DFT results

Q: What does rVV10 give for a sheet of ZrTaSn2Se8 in P2/m (1 layer)?
A: The electron work function is 5.6 eV.

Task: estimate the hybrid DFT (HSE06) result for a (100)-oriented LuZnSn2 surface in P4/nmm (film 8.5 angstroms in thickness).
Answer: average DOS within approximately ±0.2 eV of the Fermi level 0.386 states/eV per atom

Q: What does DFT (PBEsol) give for a neutral oxygen interstitial in Y3Zn2Ga in P4/mmm (calculated in a cell of 24 atoms)?
A: The average DOS within approximately ±0.4 eV of the Fermi level is 0.692 states/eV per atom.

Q: What does DFT (PBEsol) give for In2GeSTe2 in P3m1 (remark: without LO-TO splitting)?
A: The ω_max(Γ) is 174 cm-1.

Q: What does DFT (LDA) give for Au substituting for Pd (12-fold site) in SrPd3P in C2/m (1 in 18) (remark: doubtful: it includes the strain energy of another functional's geometry)?
A: The ΔE_sub is 0.4 eV.

Task: estimate the hybrid DFT (HSE06) result for ScRhGe in P-62m.
Answer: calculated electronic band gap 0.0 eV

Task: estimate the hybrid DFT (HSE06) result for a (0001) film of CoPd (about 8 Å thick ({111} on the underlying cubic axes)) (remark: doubtful: the run may have ended in a false, metastable or unconverged electronic or spin state).
Answer: net magnetic moment μ 1.2 μB/atom

Q: What does MS-B86bl give for a (10-10)-oriented Sr2CdO3 surface in P-3m1 (film 12.3 angstroms in thickness)?
A: The calculated lowest direct bandgap is 1.766 eV.